Computed values

| compound | system | functional | remark | reactive chemisorption energy, gas-phase reference (negative = exothermic) [eV] |
|---|---|---|---|---|
| HNMe2 adsorbed on amorphous SiO2 with 4.1 OH per nm² | coverage 0.69 per nm², reacted: C2H8N (with H from the surface, unbound) | RPBE-D3//r2SCAN+rVV10 | the same calculation in r2SCAN+rVV10 missed its lab check; one small patch, and a learned potential made the glass; the surface is metastable, as it has a lower form; other products may be lower | -1.05 |
| XeF2/a-HfO2 with 6.7 surface OH groups per nm² | coverage 0.84 per nm², reacted: split into Xe (unbound) and 2 × F (on Hf), 2 Xe-F bonds opened | HSE06-D3//r2SCAN+rVV10 | not checked against measurements; one small patch, and a learned potential made the glass; other products may be lower | -3.04 |
| SiH3Cl adsorbed on bare α-Al2O3(0001) | coverage 0.73 per nm², reacted: split into SiH3 (on O) and Cl (on Al), 1 Si-Cl bond opened | RPBE-D3//r2SCAN+rVV10 | not checked against measurements; other products may be lower | -1.83 |
| Cl2 on clean NiAl(110) | coverage 1.08 per nm², reacted: split into 2 × Cl (on Al and Ni), 1 Cl-Cl bond opened | vdW-DF2 | the same calculation in r2SCAN+rVV10 missed its lab check | -3.71 |
| N adatom on clean RuO2(110) | coverage 0.85 per nm², reacted: NO (with O from the surface, on Ru) | vdW-DF2 | the same calculation in r2SCAN+rVV10 missed its lab check; other products may be lower | -4.09 |
| acetic acid adsorbed on Si0.5Ge0.5(100), with OH on each dimer's Si and H on its Ge, on alternate sides of the row | coverage 0.82 per nm², reacted: 1 of its O on 1 Si, 1 of its C on 1 Ge, inserted into a surface bond, and in the surface 1 Ge-Si bond opened | HSE06-D3//r2SCAN+rVV10 | not checked against measurements; one random arrangement of the alloy; other products may be lower | -0.99 |
| O3 adsorbed on Ge(100)-(2×1), with one Cl on each dimer atom | coverage 0.78 per nm², reacted: split into 3 × O (on Ge), 2 O-O bonds opened | ωB97M-V//r2SCAN+rVV10 | not checked against measurements; other products may be lower | -9.22 |
| Si2H6 adsorbed on W(110), with half a layer of O in threefold hollows (2×1) | coverage 0.88 per nm², reacted: split into Si2H5 (on W) and H (on W), 1 Si-H bond opened | r2SCAN+rVV10 | not checked against measurements; other products may be lower | -2.29 |